DFT results

* LiCO3 (R-3c): LDA electronic DOS in a window of about ±0.2 eV centered on the Fermi energy 0.542 states/eV per atom
* Zr2Se (P63/mmc): SCAN electronic DOS in a window of about ±0.2 eV centered on the Fermi energy 0.516 states/eV per atom
* silver hexathiohypodiphosphate (Imm2), fixed Ag2AsS3 cell: r²SCAN electronic DOS in a window of about ±0.2 eV centered on the Fermi energy 0.499 states/eV per atom
* ZnHfSc2N (P4/mmm), fixed Sc2TiZnN cell: r²SCAN electronic DOS in a window of about ±0.2 eV centered on the Fermi energy 0.346 states/eV per atom, direction-averaged ω_p 3.413 eV, intraband plasma energy for polarisation parallel to the basal plane 3.168 eV, unscreened plasma frequency along c 3.858 eV, (ρλ)_avg over directions 19.37 10⁻¹⁶ Ω m², product of resistivity and electron mean free path in the ab plane 22.11 10⁻¹⁶ Ω m²
* CaLaZn3In (P3m1): HSE06 electronic DOS in a window of about ±0.2 eV centered on the Fermi energy 0.511 states/eV per atom, modulus of rigidity (Hill average) 25.84 GPa, isotropic Young's modulus in the Voigt–Reuss–Hill (VRH) scheme 64.70 GPa, elastic modulus C11 96.28 GPa, elastic modulus C12 17.05 GPa, elastic modulus C13 32.71 GPa
* In3AsSb2 (P3m1): r²SCAN electronic DOS in a window of about ±0.2 eV centered on the Fermi energy 0.029 states/eV per atom
* Fe2YMg2 (I4/mmm): PBEsol electronic DOS in a window of about ±0.2 eV centered on the Fermi energy 0.639 states/eV per atom, spin polarization near the Fermi level -19.67 %, modulus of rigidity (Hill average) 26.32 GPa, isotropic Young's modulus in the Voigt–Reuss–Hill (VRH) scheme 69.83 GPa, elastic modulus C11 84.52 GPa, elastic modulus C12 71.92 GPa
* GaPt3 (Pm-3m), fixed Pt3Pb cell: WC electronic DOS in a window of about ±0.2 eV centered on the Fermi energy 0.846 states/eV per atom, ⟨v_F⟩ 3.030 10⁵ m/s
* CoNi2Ga (P4/mmm), -1% uniaxial strain along [001]: PBEsol electronic DOS in a window of about ±0.2 eV centered on the Fermi energy 1.087 states/eV per atom, ⟨v_F⟩ 2.056 10⁵ m/s, spin polarization near the Fermi level -70.46 %, max. atomic spin moment m_s 1.250 μ_B, total energy per atom referenced to zero strain 0.545 meV/atom, uniaxial stress (tension positive) -1.463 GPa
* Ni2LaCaSi4 (Amm2): OFR2 electronic DOS in a window of about ±0.2 eV centered on the Fermi energy 0.416 states/eV per atom
* PbCdSe2 (P4/mmm): MS2 electronic DOS in a window of about ±0.2 eV centered on the Fermi energy 0.146 states/eV per atom
* MgIrGa (I4mm), -1% biaxial strain in the (001) plane: r²SCAN electronic DOS in a window of about ±0.2 eV centered on the Fermi energy 0.316 states/eV per atom, ⟨v_F⟩ 3.292 10⁵ m/s, total energy per atom referenced to zero strain 2.086 meV/atom, average of the two in-plane principal stresses (tension taken as positive) -2.280 GPa
* Ti2SrC2 (I4/mmm), fixed SrMn2C2 cell: HSE06 electronic DOS in a window of about ±0.2 eV centered on the Fermi energy 0.308 states/eV per atom
* Ru3Si (Fm-3m): BLYP electronic DOS in a window of about ±0.2 eV centered on the Fermi energy 1.369 states/eV per atom, ⟨v_F⟩ 2.366 10⁵ m/s, spin polarization near the Fermi level 7.36 %, max. atomic spin moment m_s 0.939 μ_B
* HfPt5Al4 (P4/mmm): LDA (VWN) electronic DOS in a window of about ±0.2 eV centered on the Fermi energy 0.427 states/eV per atom
* TaYSbO (P4/nmm): PBEsol+SOC electronic DOS in a window of about ±0.2 eV centered on the Fermi energy 0.525 states/eV per atom